With SevenNet-0+D3(BJ) (machine-learned potential), we obtain for Rb$_{3}$Al$_{2}$GaBi$_{3}$H$_{3}$ (R3, no. 146) (uniaxial strain ∥ [1$\bar{1}$00]: +3%) a strain energy per atom of 1.828 meV/atom and an axial stress under uniaxial loading (tensile positive) of 0.707 GPa.
Calculations on Na$_{2}$LiInBr$_{2}$Cl$_{4}$ (P1, no. 1) (uniaxial strain ∥ [100]: +0.8%) with DFT-PBEsol yield a strain energy per atom of 0.149 meV/atom and an axial stress under uniaxial loading (tensile positive) of 0.226 GPa.
With PET-OMAD-S (machine-learned potential), we obtain for ordered Ga$_{0.6}$Al$_{0.4}$P$_{0.4}$Sb$_{0.6}$ (R3m, no. 160) ((0001)-plane biaxial strain: +1%) a strain energy per atom of 1.968 meV/atom and a mean biaxial stress (tension positive) of 1.258 GPa.
Calculations on L12 TiPd3 (Pm-3m) (+2% biaxial strain in the (001) plane) with SevenNet-l3i5 (machine-learned potential) yield a strain energy per atom of 7.021 meV/atom and a mean biaxial stress (tension positive) of 3.571 GPa.